Computed values

Task: estimate the r2SCAN result for Fe$_4$Ni [Fmmm, no. 69] (remark: doubtful: it includes the strain energy of another functional's geometry).
Answer: energy of formation 0.01 eV per atom

Q: What does PBE+U give for Li$_3$Ho$_2$GdPb$_3$ [Imm2, no. 44]?
A: The energy of formation is -0.46 eV per atom.

Task: estimate the r2SCAN result for SiNiGe [P6$_3$/mmc, no. 194].
Answer: energy of formation 0.48 eV per atom

Q: What does PBE give for ordered PbSe$_{0.5}$Te$_{0.5}$ [R-3m, no. 166]?
A: The energy of formation is -0.53 eV per atom.

Q: What does PBE give for HfSi$_2$N$_4$ [P2$_1$/m, no. 11] (remark: doubtful: it includes the strain energy of another functional's geometry)?
A: The energy of formation is -1.24 eV per atom.

Task: estimate the LDA result for YV$_2$CoH$_6$ [Amm2, no. 38].
Answer: energy of formation -0.31 eV per atom

Task: estimate the r2SCAN+D4 result for KLaNBr [R3m, no. 160] (remark: doubtful: it includes the strain energy of another functional's geometry).
Answer: energy of formation -1.66 eV per atom

Task: estimate the PET-OMAD-S+D3(BJ) (machine-learned potential) result for B$_4$N$_3$P [Imm2, no. 44].
Answer: energy of formation -0.55 eV per atom

Task: estimate the PBE result for Tm$_2$Dy$_2$Ni$_4$Sn$_7$ [I4/mmm, no. 139].
Answer: energy of formation -0.51 eV per atom

Task: estimate the SevenNet-l3i5+D3(BJ) (machine-learned potential) result for In$_7$NP$_3$As$_3$ [Imm2, no. 44].
Answer: energy of formation -0.10 eV per atom

Task: estimate the PBEsol result for WReO$_6$ [P4/mmm, no. 123] (remark: doubtful).
Answer: energy of formation -1.92 eV per atom

Q: What does PET-OMAD-S (machine-learned potential) give for a 2D sheet of BiSbSeTe$_2$?
A: The energy of formation is -0.22 eV per atom.

Q: What does PBE+D3(BJ) give for ordered InSe$_{0.625}$S$_{0.375}$ [P3m1, no. 156]?
A: The energy of formation is -0.52 eV per atom.

Q: What does PBE give for HfZr2GeO8 [P-4m2] (remark: doubtful: it includes the strain energy of another functional's geometry)?
A: The energy of formation is -2.83 eV per atom.

Q: What does PET-OMAD-S (machine-learned potential) give for HfGeCSi [P3m1, no. 156]?
A: The energy of formation is -0.09 eV per atom.

Q: What does PBEsol give for TaIrNi [Pnma, no. 62]?
A: The energy of formation is -0.32 eV per atom.